DFT-HSE06 run on 3C-SiC [F-43m], Fe(Si) center, defect charge -1, spin magnetic moment 5 μB (remark: its small supercell probably lowers the symmetry) finished: isotropic on-site force constant of Fe = 18.2 eV/Å²
DFT-r2SCAN run on 2H-AlN, Fe(i) center, defect charge +1, spin magnetic moment 3 μB finished: minimum principal value of the onsite force-constant tensor Φii of the iron atom = 12.5 eV/Å², intermediate principal on-site spring constant k_mid of iron = 19.6 eV/Å², largest eigenvalue of the on-site force-constant matrix of Fe = 19.6 eV/Å²
DFT-PBEsol run on rutile SnO2, Fe(Sn) center, defect charge +1, spin magnetic moment 3 μB (remark: sensitive to a small gap between the defect's levels) finished: minimum principal value of the onsite force-constant tensor Φii of the iron atom = 18.3 eV/Å², intermediate principal on-site spring constant k_mid of iron = 20.4 eV/Å², largest eigenvalue of the on-site force-constant matrix of Fe = 29.2 eV/Å²
DFT-r2SCAN run on periclase (MgO), Fe(i) center, defect charge +2, spin magnetic moment 4 μB (remark: rough, as an atom is too loosely held to be harmonic) finished: minimum principal value of the onsite force-constant tensor Φii of the iron atom = 11.5 eV/Å², intermediate principal on-site spring constant k_mid of iron = 24.4 eV/Å², largest eigenvalue of the on-site force-constant matrix of Fe = 42.9 eV/Å²
DFT-PBEsol run on zinc-blende Ge0.5Si0.5, Fe(Ge) center, modeled as ordered, net defect charge -1 e, total spin 1/2 (remark: rough, as its electronic state depends on the k-points) finished: minimum principal value of the onsite force-constant tensor Φii of the iron atom = 14.9 eV/Å², intermediate principal on-site spring constant k_mid of iron = 14.9 eV/Å², largest eigenvalue of the on-site force-constant matrix of Fe = 17.9 eV/Å²
DFT-r2SCAN run on cubic diamond (C), Fe(i) center, charge q = 0, 2S = 2 finished: minimum principal value of the onsite force-constant tensor Φii of the iron atom = 39.9 eV/Å², intermediate principal on-site spring constant k_mid of iron = 48.2 eV/Å², largest eigenvalue of the on-site force-constant matrix of Fe = 69.8 eV/Å²